DFT results

Na2Li2ZrS3O (Cm); AM05 (remark: doubtful: it includes the strain energy of another functional's geometry); energy of mixing from Na2Li2ZrO4 and Na2Li2ZrS4 in the C2/m structure: -3.914 meV/atom